Calculations on the TiScCN (11-20) surface [R3m, no. 160] (film thickness 9.4 Å) with PBE yield a surface energy σ of 2.62 J/m2.
With r2SCAN+D3(BJ), we obtain for the wurtzite magnesium selenide (11-20) surface [P6₃mc, no. 186] (film thickness 10.5 Å) (remark: doubtful: it includes the strain energy of another functional's geometry) a surface energy σ of 0.62 J/m2.
Calculations on the α-lithium gallium oxide (11-20) surface (film thickness 5.8 Å) with PBE (remark: doubtful: it includes the strain energy of another functional's geometry) yield a surface energy σ of 1.39 J/m2.
Calculations on the Ga₃InAs₄ (0 1 0) surface [Cm, no. 8] (film thickness 6.2 Å) with PET-MAD-S 1.6 (machine-learned potential) yield a surface energy σ of 0.60 J/m2.
With r2SCAN, we obtain for the NbTi₂Zr₂N₅ (1 0 0) surface [C2/m, no. 12] (film thickness 13.4 Å) (remark: doubtful: it includes the strain energy of another functional's geometry) a surface energy σ of 2.63 J/m2.
With PET-MAD-S 1.6 (machine-learned potential), we obtain for the (110) surface of In6Al [C2/m] (9.6 Å film) a surface energy σ of 0.37 J/m2.
Calculations on the alpha-cristobalite germanium oxide (0 0 1) surface (film thickness 5.5 Å) with PBE yield a surface energy σ of 1.38 J/m2.
With PBEsol+D3(BJ), we obtain for the Zn₃MgO₄ (0 1 0) surface [Amm2, no. 38] (film thickness 11.9 Å) (remark: doubtful: it includes the strain energy of another functional's geometry) a surface energy σ of 3.03 J/m2.
With EAM (force field), we obtain for the magnesium metal (10-11) surface [R-3m, no. 166] (film thickness 11.0 Å) a surface energy σ of 0.37 J/m2. Experiment gives Mg (P63/mmc) a mean surface energy of 0.79 J/m².
Calculations on the Cd₂SeTe (11-20) surface [R3m, no. 160] (film thickness 8.9 Å) with PBE+D3 (remark: doubtful: it includes the strain energy of another functional's geometry) yield a surface energy σ of 0.36 J/m2.
With PBE, we obtain for the Ru₂TaTi (1 1 0) surface [P4/mmm, no. 123] (film thickness 8.8 Å) a surface energy σ of 2.23 J/m2.
With rev-vdW-DF2, we obtain for the Au₂Pt₃Ag (1 0 0) surface [C2, no. 5] (film thickness 9.3 Å) (remark: doubtful: it includes the strain energy of another functional's geometry) a surface energy σ of 1.43 J/m2.
Calculations on the (10-10) surface of wurtzite HgTe [P63mc] (4.0 Å film) with PBEsol yield a surface energy σ of 0.15 J/m2.
Calculations on the (010) surface of alpha-V2O5 [Pmmn] (5.8 Å film) with PBE (remark: doubtful: it includes the strain energy of another functional's geometry) yield a surface energy σ of 0.44 J/m2.
With PBE, we obtain for the IrRu (1 1 0) surface [P4/mmm, no. 123] (film thickness 5.7 Å) a surface energy σ of 3.11 J/m2.
Calculations on the CuZrSi₂ (1 0 0) surface [P4/nmm, no. 129] (film thickness 7.4 Å) with PET-MAD-S 1.6 (machine-learned potential) yield a surface energy σ of 1.98 J/m2.
With r2SCAN, we obtain for the (010) surface of Cs6InAs3 [P21/m] (12.9 Å film) a surface energy σ of 0.21 J/m2.
With PET-OMat-S (machine-learned potential), we obtain for the PbGaIr₂ (11-20) surface [P-6m2, no. 187] (film thickness 5.9 Å) a surface energy σ of 1.10 J/m2.
With PBE+D3(BJ), we obtain for the β-silicon nitride (0001) surface (film thickness 7.3 Å) (remark: doubtful: it includes the strain energy of another functional's geometry) a surface energy σ of 3.05 J/m2. Experiment gives Si3N4 (phase not stated) a mean surface energy of 1.8 J/m² (powder, clean, not oxidised).
Calculations on the PbCl2-type ytterbium dihydride (1 1 0) surface (film thickness 7.4 Å) with PBEsol yield a surface energy σ of 1.00 J/m2.
With r2SCAN, we obtain for the MoW₄ (0 1 0) surface [Fmmm, no. 69] (film thickness 8.9 Å) (remark: doubtful: it includes the strain energy of another functional's geometry) a surface energy σ of 3.48 J/m2.
Calculations on the wurtzite zinc(II) sulfide (11-20) surface (film thickness 3.8 Å) with PET-OMAD-S (machine-learned potential) yield a surface energy σ of 0.40 J/m2.
Calculations on the (010) surface of Ga3AlAs4 [Cm] (10.2 Å film) with AM05 (remark: doubtful: it includes the strain energy of another functional's geometry) yield a surface energy σ of 0.68 J/m2.
Calculations on the NbTa₂N₃ (10-10) surface [P-62c, no. 190] (film thickness 9.1 Å) with LDA (remark: doubtful: it includes the strain energy of another functional's geometry) yield a surface energy σ of 3.70 J/m2.
With LDA, we obtain for the VZrP (0 0 1) surface [Pnma, no. 62] (film thickness 15.6 Å) (remark: doubtful: it includes the strain energy of another functional's geometry) a surface energy σ of 2.77 J/m2.
With PBE+rVV10L, we obtain for the (100) surface of PdNiGe2 [Pmn21] (7.1 Å film) (remark: doubtful: it includes the strain energy of another functional's geometry) a surface energy σ of 1.48 J/m2.
Calculations on the (11-20) surface of In3AsSb2 [P3m1] (6.8 Å film) with revPBE (remark: doubtful: it includes the strain energy of another functional's geometry) yield a surface energy σ of 0.33 J/m2.
With MACE-MPA-0 (machine-learned potential), we obtain for the lanthanum copper oxyselenide (1 0 0) surface [P4/nmm, no. 129] (film thickness 6.1 Å) a surface energy σ of 0.80 J/m2.
Calculations on the aluminium sulphide (10-10) surface [R-3c, no. 167] (film thickness 3.5 Å) with PET-OMat-S (machine-learned potential) yield a surface energy σ of 0.09 J/m2.
Calculations on the Ca₂F₃Cl (11-20) surface [R3m, no. 160] (film thickness 7.8 Å) with PET-MAD-S 1.6 (machine-learned potential) yield a surface energy σ of 0.60 J/m2.
With LDA, we obtain for the Hf₂MgN₃I (1 1 0) surface [P4/mmm, no. 123] (film thickness 6.7 Å) (remark: doubtful: it includes the strain energy of another functional's geometry) a surface energy σ of 1.18 J/m2.
With LDA, we obtain for the FeB-type titanium monosilicide (0 0 1) surface (film thickness 9.9 Å) a surface energy σ of 2.85 J/m2.